Calculated properties

When tricarbonyl(trimethylenemethane)ruthenium adsorbed on clean W(110) surface (lateral cell area: 1.13 nm²) is calculated with r2SCAN+rVV10 (remark: the adsorbed molecule has a nearly broken bond), the nearest-neighbor distance from the molecule's Ru to surface W is 2.59 Å.